| formula | space group | case | theory | result |
|---|---|---|---|---|
| monoclinic La2O2(SO4) | No. 15 | Va_La defect | r²SCAN with HSE06 band edges | charge-state transition level (+2/+1) referenced to the VBM 1.33 eV; charge-state transition level (+2/+1) under the CBM 5.46 eV; charge-state transition level (+1/0) referenced to the VBM 1.37 eV; donor ionization energy (+1/0) 5.42 eV |
| tetragonal AgCuInGaTe4 | No. 82 | H_i defect | DFT-HSE06 | charge-state transition level (+1/−1) referenced to the VBM 0.64 eV; charge-state transition level (+1/−1) under the CBM 0.47 eV |
| monoclinic Sr2TiO(PO4)2 | No. 9 | O_i defect | r²SCAN with HSE06 band edges | charge-state transition level (+2/+1) referenced to the VBM 0.90 eV; charge-state transition level (+2/+1) under the CBM 3.64 eV; charge-state transition level (+1/0) referenced to the VBM 1.61 eV; donor ionization energy (+1/0) 2.92 eV; charge-state transition level (0/−2) referenced to the VBM 2.90 eV; charge-state transition level (0/−2) under the CBM 1.64 eV |
| kesterite Cu2ZnSnSe4 | No. 82 | Va_Cu defect, position 2a, x/a = 0, y/b = 0, z/c = 0 | DFT-HSE06 | acceptor ionization energy (0/−1) 0.03 eV; charge-state transition level (0/−1) under the CBM 0.96 eV |